Calculated properties

Task: estimate the r²SCAN result for TiCo3B2 (space group P6/mmm) (no spin).
Answer: density 7.12 g/cm³, cohesive energy 5.57 eV/atom and states at Fermi level 0.63 per eV per atom